Calculated properties

DFT (PBEsol) predicts that a (110) slab of Rb3BrI2 (P4/mmm, no. 123) (film 6.0 angstroms in thickness) has a mean nearest-neighbour distance of 3.553 Å, a distance between the top and bottom atomic planes of the slab of 3.205 Å and a shortest interatomic distance of 3.405 Å.
r2SCAN meta-GGA predicts that a (001) slab of pyrite-type RuS2 (film 8.4 angstroms in thickness) has a mean nearest-neighbour distance of 2.212 Å, a distance between the top and bottom atomic planes of the slab of 6.821 Å and a shortest interatomic distance of 2.174 Å.
DFT (PBE) gives the (110) surface of NbNiSi (F-43m) (4.0 Å film) a mean nearest-neighbour distance of 2.382 Å, a distance between the top and bottom atomic planes of the slab of 2.119 Å and a shortest interatomic distance of 2.339 Å.
PBE+D3(BJ) gives an ultrathin sheet of HfSeTe (P3m1, no. 156) (1 monolayer) a mean nearest-neighbour distance of 2.740 Å, a thickness d from the bottommost to the topmost atom of 3.368 Å and a lattice constant a of 3.817 Å.
DFT (PBEsol) gives a (11-20) slab of Al4NiRu (R-3m, no. 166) (film 8.1 angstroms in thickness) a mean nearest-neighbour distance of 2.416 Å, a distance between the top and bottom atomic planes of the slab of 6.188 Å and a shortest interatomic distance of 2.365 Å.
DFT (PBE) gives a (11-20) slab of AuScGe (P63mc, no. 186) (film 4.4 angstroms in thickness) a mean nearest-neighbour distance of 2.709 Å, a distance between the top and bottom atomic planes of the slab of 2.553 Å and a shortest interatomic distance of 2.659 Å.
rev-vdW-DF2 predicts that an ultrathin sheet of PbBrI (R3m, no. 160) (2-layer) has a mean nearest-neighbour distance of 3.123 Å, a thickness d from the bottommost to the topmost atom of 10.30 Å and an avg. interlayer spacing of 6.718 Å.
DFT (PBE) gives a (110) slab of zinc blende InSb (film 14.1 angstroms in thickness) a mean nearest-neighbour distance of 2.861 Å, a distance between the top and bottom atomic planes of the slab of 12.32 Å and a shortest interatomic distance of 2.846 Å.
DFT (PBEsol) gives a (110) slab of NbTiSi4 (F222, no. 22) (film 8.3 angstroms in thickness) a mean nearest-neighbour distance of 2.517 Å, a distance between the top and bottom atomic planes of the slab of 7.215 Å and a shortest interatomic distance of 2.485 Å.
DFT-LDA predicts that a (001) slab of W3Ge2Si4 (C2/m, no. 12) (film 13.7 angstroms in thickness) has a mean nearest-neighbour distance of 2.548 Å, a distance between the top and bottom atomic planes of the slab of 11.81 Å and a shortest interatomic distance of 2.473 Å.
DFT (PBEsol) gives the (001) surface of Cu2MnSn (Cmcm) (8.6 Å film) a mean nearest-neighbour distance of 2.611 Å, a distance between the top and bottom atomic planes of the slab of 6.779 Å and a shortest interatomic distance of 2.564 Å.
DFT (PBEsol) gives the (100) surface of InGa2As3 (Imm2) (10.2 Å film) a mean nearest-neighbour distance of 2.481 Å, a distance between the top and bottom atomic planes of the slab of 8.884 Å and a shortest interatomic distance of 2.436 Å.
DFT (PBEsol) gives the (110) surface of W3Mo4 (C2/m) (4.3 Å film) a mean nearest-neighbour distance of 2.476 Å, a distance between the top and bottom atomic planes of the slab of 3.121 Å and a shortest interatomic distance of 2.440 Å.
DFT (PBE) gives a (11-20) slab of SnP (P-3m1, no. 164) (film 6.2 angstroms in thickness) a mean nearest-neighbour distance of 2.421 Å, a distance between the top and bottom atomic planes of the slab of 4.272 Å and a shortest interatomic distance of 2.209 Å.
rev-vdW-DF2 predicts that an ultrathin sheet of NiSO (R3m, no. 160) (2-layer) has a mean nearest-neighbour distance of 1.940 Å, a thickness d from the bottommost to the topmost atom of 6.021 Å and an avg. interlayer spacing of 3.891 Å.
DFT (PBE) predicts that a (0001) slab of Sc2O3 (R-3c, no. 167) (film 4.8 angstroms in thickness) has a mean nearest-neighbour distance of 1.955 Å, a distance between the top and bottom atomic planes of the slab of 3.419 Å and a shortest interatomic distance of 1.916 Å.
DFT (PBEsol) predicts that a (010) slab of NiFeB2 (Amm2, no. 38) (film 8.6 angstroms in thickness) has a mean nearest-neighbour distance of 1.925 Å, a distance between the top and bottom atomic planes of the slab of 7.075 Å and a shortest interatomic distance of 1.750 Å.
DFT (PBE) predicts that a (010) slab of ZnHg2SSe2 (Cm, no. 8) (film 6.3 angstroms in thickness) has a mean nearest-neighbour distance of 2.453 Å, a distance between the top and bottom atomic planes of the slab of 4.724 Å and a shortest interatomic distance of 2.276 Å.
DFT-LDA predicts that a (10-10) slab of epsilon-TaN (P-62m, no. 189) (film 16.3 angstroms in thickness) has a mean nearest-neighbour distance of 2.061 Å, a distance between the top and bottom atomic planes of the slab of 14.51 Å and a shortest interatomic distance of 2.023 Å.
DFT (PBEsol) predicts that a (100) slab of WNb (Cmmm, no. 65) (film 9.6 angstroms in thickness) has a mean nearest-neighbour distance of 2.691 Å, a distance between the top and bottom atomic planes of the slab of 7.966 Å and a shortest interatomic distance of 2.623 Å.
DFT (PBEsol) gives a (10-10) slab of cadmoselite (CdSe) (film 11.2 angstroms in thickness) a mean nearest-neighbour distance of 2.589 Å, a distance between the top and bottom atomic planes of the slab of 9.216 Å and a shortest interatomic distance of 2.523 Å.
DFT (PBEsol) predicts that a (110) slab of bcc V (film 16.7 angstroms in thickness) has a mean nearest-neighbour distance of 2.508 Å, a distance between the top and bottom atomic planes of the slab of 14.39 Å and a shortest interatomic distance of 2.464 Å.
DFT (PBEsol) gives a (100) slab of Ga2InB2P5 (I-4m2, no. 119) (film 5.4 angstroms in thickness) a mean nearest-neighbour distance of 2.146 Å, a distance between the top and bottom atomic planes of the slab of 4.285 Å and a shortest interatomic distance of 1.925 Å.
DFT (PBE) predicts that a (11-20) slab of HgCdSTe (R3m, no. 160) (film 4.5 angstroms in thickness) has a mean nearest-neighbour distance of 2.572 Å, a distance between the top and bottom atomic planes of the slab of 3.061 Å and a shortest interatomic distance of 2.495 Å.